Ti11SiO24 (space group C2) / r²SCAN+U / net magnetization 0.0 μ_B/atom
SnYGe (space group Cmcm) / r2SCAN / net magnetization 0.0 μ_B/atom